{"compound": "V3Co4NiSi4", "space_group": "Pm", "system": "-1.6% biaxial strain in the (001) plane", "method": "GGA-PBE", "longest V–X distance (X = first-shell neighbor) [angstrom]": 3.093, "strain perpendicular to the (001) plane [%]": 1.487}
{"compound": "TaNb2VO8", "space_group": "Cmm2", "system": "ε_biax = -1% in the (001) plane", "method": "r²SCAN", "longest V–X distance (X = first-shell neighbor) [angstrom]": 2.093, "strain perpendicular to the (001) plane [%]": 0.944}
{"compound": "V3HfO8", "space_group": "Pmmm", "system": "ε_biax = +3% in the (001) plane", "method": "GGA-PBEsol", "longest V–X distance (X = first-shell neighbor) [angstrom]": 2.066, "strain perpendicular to the (001) plane [%]": -1.277}
{"compound": "Ba2FeVO6", "space_group": "Pmm2", "method": "GGA-PBEsol", "longest V–X distance (X = first-shell neighbor) [angstrom]": 1.932}
{"compound": "VTa3O10", "space_group": "Pm", "system": "external pressure of 20 GPa", "method": "r²SCAN", "longest V–X distance (X = first-shell neighbor) [angstrom]": 1.705, "volume change [%]": -7.937}
{"compound": "VBiMgO5", "space_group": "P2_1/c", "system": "ε_biax = +1.6% in the (001) plane", "method": "GGA-PBEsol", "longest V–X distance (X = first-shell neighbor) [angstrom]": 1.737, "strain perpendicular to the (001) plane [%]": -1.384}
{"compound": "NbW2VS8", "space_group": "Pmm2", "system": "-1% [100] uniaxial strain", "method": "PBE+D3(BJ)", "longest V–X distance (X = first-shell neighbor) [angstrom]": 2.365, "⟨ε_⊥⟩ [%]": 0.173}
{"compound": "VNb2Ti3N6", "space_group": "Amm2", "method": "r²SCAN", "longest V–X distance (X = first-shell neighbor) [angstrom]": 2.106}
{"compound": "V3TiO8", "space_group": "P2/m", "system": "ε_biax = -2.25% in the (001) plane", "method": "GGA-PBEsol", "longest V–X distance (X = first-shell neighbor) [angstrom]": 1.961, "strain perpendicular to the (001) plane [%]": 2.622}
{"compound": "VNb2Ta2N5", "space_group": "Imm2", "method": "GGA-PBEsol", "longest V–X distance (X = first-shell neighbor) [angstrom]": 2.197}
{"compound": "TaVO5", "space_group": "Pm", "system": "at 5 GPa", "method": "GGA-PBE", "longest V–X distance (X = first-shell neighbor) [angstrom]": 1.669, "volume change [%]": -6.025}
{"compound": "TiV2NbO8", "space_group": "Pmmm", "system": "at 10 GPa", "method": "GGA-PBEsol", "longest V–X distance (X = first-shell neighbor) [angstrom]": 1.943, "volume change [%]": -3.845}
{"compound": "Ti3VO8", "space_group": "Cm", "system": "-0.5% biaxial strain in the (001) plane", "method": "GGA-PBE", "longest V–X distance (X = first-shell neighbor) [angstrom]": 1.666, "strain perpendicular to the (001) plane [%]": 0.451}
{"compound": "NbVO4", "space_group": "Cmmm", "system": "ε_biax = +0.5% in the (001) plane", "method": "GGA-PBEsol", "longest V–X distance (X = first-shell neighbor) [angstrom]": 1.982, "strain perpendicular to the (001) plane [%]": -0.460}
{"compound": "V2TaTiC4", "space_group": "P2/c", "system": "-1.5% biaxial strain in the (100) plane", "method": "GGA-PBE", "longest V–X distance (X = first-shell neighbor) [angstrom]": 2.124, "strain perpendicular to the (100) plane [%]": 0.926}
{"compound": "Co2VTiSi2", "space_group": "Pmn2_1", "system": "ε_biax = +0.75% in the (001) plane", "method": "GGA-PBE", "longest V–X distance (X = first-shell neighbor) [angstrom]": 2.865, "strain perpendicular to the (001) plane [%]": -0.568}